w-AlN, N_i–N_i complex, charge +1, spin 1/2, about C1 symmetry, nucleus: N with 2 N at 1.34 to 1.40 Å and 2 Al at 1.81 to 2.28 Å, part of the defect and with the most spin / DD-PBE0 on HSE06 geometries / isotropic ¹⁴N hfcc 21.3 MHz / axial part b of the ¹⁴N hyperfine interaction (A∥ = a_iso + 2b) 26.1 MHz / ¹⁴N nuclear quadrupole coupling constant 4.19 MHz / spin density integrated over the atom's Voronoi cell 0.428 electrons
h-BN (P63/mmc), Al on B's site next to Si on B's site, at the measured lattice, charge 0, spin 1/2, about C1 symmetry, nucleus: N with 3 B at 1.44 to 1.45 Å, 3.76 Å from the atom with the most spin / DD-PBE0 on HSE06 geometries / isotropic ¹⁴N hfcc 2.67 MHz / axial part b of the ¹⁴N hyperfine interaction (A∥ = a_iso + 2b) 0.52 MHz / ¹⁴N nuclear quadrupole coupling constant -0.10 MHz / spin density integrated over the atom's Voronoi cell 0.014 electrons
wurtzite GaN (No. 186), Pt_Ga center, charge -1, spin 1, about C3v symmetry, nucleus: N with 4 Ga at 1.93 to 1.96 Å, 4.96 Å from the atom with the most spin, mean of 6 alike / r2SCAN on HSE06 geometries (remark: in a test radical the isotropic part was over 25% off the all-electron value) / isotropic ¹⁴N hfcc 2.36 MHz / axial part b of the ¹⁴N hyperfine interaction (A∥ = a_iso + 2b) 0.30 MHz
β-Si3N4 (No. 176), B_Si–Si_N complex, charge +1, spin 1/2, on the N site with 3 Si at a mean 1.73 Å, about C1 symmetry, nucleus: N with 1 B at 1.55 Å and 2 Si at 1.74 to 1.75 Å, 2.54 Å from the atom with the most spin / PBEsol on HSE06 geometries / isotropic ¹⁴N hfcc 17.2 MHz / axial part b of the ¹⁴N hyperfine interaction (A∥ = a_iso + 2b) 5.82 MHz / ¹⁴N nuclear quadrupole coupling constant -1.82 MHz / spin density integrated over the atom's Voronoi cell 0.116 electrons
InGaZnO4 (P2/m), N on O's site next to N on O's site, Ga and Zn ordered in rows, charge -1, spin 1/2, on the O site with 2 Ga and 2 Zn at a mean 2.03 Å and the O site with 2 Ga and 2 Zn at a mean 2.03 Å, about C1 symmetry, nucleus: N with 2 Ga at 1.86 to 1.87 Å and 2 Zn at 1.94 to 2.07 Å, part of the defect, 3.32 Å from the atom with the most spin / r2SCAN on HSE06 geometries (remark: in a test radical the isotropic part was over 25% off the all-electron value) / isotropic ¹⁴N hfcc 0.20 MHz / axial part b of the ¹⁴N hyperfine interaction (A∥ = a_iso + 2b) 0.62 MHz
monoclinic HfO2 (P21/c), N on O's site next to interstitial Li, charge +1, spin 1/2, on the O site with 3 Hf at a mean 2.08 Å, about C1 symmetry, nucleus: N with 1 Li at 2.11 Å and 3 Hf at 2.14 to 2.22 Å, part of the defect and with the most spin / r2SCAN on HSE06 geometries (remark: this charge is never the stable one; in a test radical the isotropic part was over 25% off the all-electron value) / isotropic ¹⁴N hfcc 43.5 MHz / axial part b of the ¹⁴N hyperfine interaction (A∥ = a_iso + 2b) 36.7 MHz
hexagonal La2O3 (P-3m1), N on O's site next to N on O's site, charge -1, spin 1/2, on the O site with 6 La at a mean 2.73 Å and the O site with 4 La at a mean 2.39 Å, about Cs symmetry, nucleus: N with 6 La at 2.73 to 2.79 Å, 1 O at 3.07 Å and 1 N at 3.12 Å, part of the defect and with the most spin / PBEsol on HSE06 geometries (remark: this charge is never the stable one) / isotropic ¹⁴N hfcc 12.6 MHz / axial part b of the ¹⁴N hyperfine interaction (A∥ = a_iso + 2b) 29.0 MHz / ¹⁴N nuclear quadrupole coupling constant 5.06 MHz / spin density integrated over the atom's Voronoi cell 0.725 electrons
HfZrO4 (Pc), Al on Hf's site next to N on O's site, polar orthorhombic phase, Hf and Zr in alternate (001) planes, charge +3, spin 1/2, on the O site with 2 Hf and 1 Zr at a mean 2.11 Å, about C1 symmetry, nucleus: N with 2 O at 1.32 to 1.34 Å and 1 Al at 1.94 Å, part of the defect and with the most spin / PBEsol on HSE06 geometries / isotropic ¹⁴N hfcc 27.0 MHz / axial part b of the ¹⁴N hyperfine interaction (A∥ = a_iso + 2b) 30.7 MHz / ¹⁴N nuclear quadrupole coupling constant 4.74 MHz / spin density integrated over the atom's Voronoi cell 0.516 electrons
sinoite (Si2N2O), Bi_Si center, charge 0, spin 1/2, about C1 symmetry, nucleus: N with 2 Si at 1.68 Å and 1 Bi at 2.11 Å, 3.95 Å from the atom with the most spin / hybrid DFT (HSE06) / isotropic ¹⁴N hfcc 43.2 MHz / axial part b of the ¹⁴N hyperfine interaction (A∥ = a_iso + 2b) 12.5 MHz / ¹⁴N nuclear quadrupole coupling constant -2.57 MHz / quadrupole asymmetry parameter 0.73 / spin density integrated over the atom's Voronoi cell 0.230 electrons / integrated s spin density inside the atomic PAW sphere 0.017 electrons
MgO (Fm-3m), N on O's site next to Na on Mg's site, charge +1, spin 1/2, about Cs symmetry, nucleus: N with 1 O at 1.46 Å, 4 Mg at 1.96 to 2.38 Å and 1 Na at 2.70 Å, part of the defect and with the most spin / DD-PBE0 on HSE06 geometries (remark: this charge is never the stable one) / isotropic ¹⁴N hfcc 24.7 MHz / axial part b of the ¹⁴N hyperfine interaction (A∥ = a_iso + 2b) 39.4 MHz / ¹⁴N nuclear quadrupole coupling constant -9.24 MHz / spin density integrated over the atom's Voronoi cell 0.758 electrons
4H-SiC, Ti_Si–N_i complex, 4H polytype, charge +2, spin 1/2, on the quasi-cubic site of Si, about Cs symmetry, nucleus: N with 1 C at 1.26 Å, 1 Si at 1.83 Å and 1 Ti at 2.15 Å, part of the defect and with the most spin / r2SCAN on HSE06 geometries (remark: in a test radical the isotropic part was over 25% off the all-electron value) / isotropic ¹⁴N hfcc 34.1 MHz / axial part b of the ¹⁴N hyperfine interaction (A∥ = a_iso + 2b) 28.2 MHz
θ-Al2O3 (C2/m), N on O's site next to N on O's site, charge +1, spin 1/2, on the O site with 3 Al at a mean 1.79 Å and the O site with 3 Al at a mean 1.79 Å, about C2h symmetry, nucleus: N with 1 N at 1.39 Å and 3 Al at 1.99 to 2.04 Å, part of the defect and with the most spin, mean of 2 alike / hybrid DFT (HSE06) (remark: this charge is never the stable one) / isotropic ¹⁴N hfcc 10.5 MHz / axial part b of the ¹⁴N hyperfine interaction (A∥ = a_iso + 2b) 21.4 MHz / ¹⁴N nuclear quadrupole coupling constant -4.64 MHz / quadrupole asymmetry parameter 0.52 / spin density integrated over the atom's Voronoi cell 0.396 electrons / integrated s spin density inside the atomic PAW sphere 0.009 electrons
cubic Y2O3 (No. 206), N_O–N_O complex, charge +2, spin 1, about C2 symmetry, nucleus: N with 1 N at 1.27 Å and 3 Y at 2.36 to 2.58 Å, part of the defect and with the most spin, mean of 2 alike / hybrid DFT (HSE06) / isotropic ¹⁴N hfcc 10.5 MHz / axial part b of the ¹⁴N hyperfine interaction (A∥ = a_iso + 2b) -11.0 MHz / ¹⁴N nuclear quadrupole coupling constant 0.78 MHz / quadrupole asymmetry parameter 0.33 / spin density integrated over the atom's Voronoi cell 0.859 electrons / integrated s spin density inside the atomic PAW sphere 0.017 electrons
alpha-quartz SiO2, N_O–Li_i complex, charge +1, spin 1/2, about C1 symmetry, nucleus: N with 2 Si at 1.72 to 1.73 Å and 1 Li at 2.00 Å, part of the defect and with the most spin / r2SCAN on HSE06 geometries (remark: in a test radical the isotropic part was over 25% off the all-electron value) / isotropic ¹⁴N hfcc 49.6 MHz / axial part b of the ¹⁴N hyperfine interaction (A∥ = a_iso + 2b) 39.5 MHz
cubic diamond (C), Al_C–N_C complex, charge -1, spin 1/2, about Cs symmetry, nucleus: N with 2 C at 1.41 Å and 1 Al at 1.71 Å, part of the defect, 1.99 Å from the atom with the most spin / r2SCAN on HSE06 geometries (remark: in a test radical the isotropic part was over 25% off the all-electron value) / isotropic ¹⁴N hfcc 113 MHz / axial part b of the ¹⁴N hyperfine interaction (A∥ = a_iso + 2b) 10.9 MHz